At the PBEsol+DMFT level, TaCo₂Al₅ [I4/mmm, #139] shows a maximum long-time d-shell magnetic moment in the paramagnetic phase of 0.097 Bohr magnetons, a maximum instantaneous local moment of a d shell of 1.301 Bohr magnetons and a mass enhancement factor of 1.285.